First-principles data

With r²SCAN, we obtain for titanium substituted for tungsten at the (103)[010] symmetrical tilt grain boundary in C11b-structured WSi2 (preferred segregation site, areal solute density 1/1.00 nm⁻²) a r_min(Ti–Si) measured from the solute of 2.55 Å, a r_min(Ti–W) measured from the solute of 3.13 Å, an atoms-in-molecules (AIM) charge of the Ti solute atom of 1.20 e and a Voronoi atomic volume of segregated Ti of 13.6 Å^3.